Computed values

Na5HBr3F [Cm] / HSE06 / atomic volume 22.0 Å³/atom
Mg5ZnO6 [P4/mmm], +1% equibiaxial strain in (001) / GGA-PBEsol (remark: without LO-TO splitting) / top zone-centre optical mode 656 cm^-1
CuSiAsTe [R3m] / r²SCAN / unit cell dimension a 4.038 Å / lattice parameter c 19.91 Å / ρ_calc 5.213 g/cc / mean nearest-neighbour distance 2.420 Å
HfZr4 [Immm], +2% biaxial strain in the (010) plane / PET-MAD-S 1.6 (machine-learned potential) / lowest zone-center optical phonon frequency (negative if imaginary) 71.81 cm^-1